Computed values

Pd4CoCu3O8 in R-3m by SOGGA11 (remark: doubtful: it includes the strain energy of another functional's geometry) → PdCoO₂–PdCuO₂ mixing energy (R3̄m endmembers as reference) -0.644 meV atom⁻¹
CoCuO₄Pd₂ in P2/m, monoclinic by AM05 (remark: doubtful: it includes the strain energy of another functional's geometry) → PdCoO₂–PdCuO₂ mixing energy (R3̄m endmembers as reference) -1.139 meV atom⁻¹